First-principles data

the abstraction by Cl in the gas phase, Al(CH3CH(CH3)O)(CH3)2 + Cl → Al(CH3C(CH3)O)(CH3)2 + HCl was studied in ωB97X-D3(BJ), where its Al Hirshfeld charge (first product) equals 0.62 e, its length of the new chlorine–hydrogen bond in the second reaction product equals 1.28 Å, its Cl–H Mayer bond order in the second product (new bond) equals 0.99 and its net charge on Cl in the second product from Hirshfeld population analysis equals -0.13 e.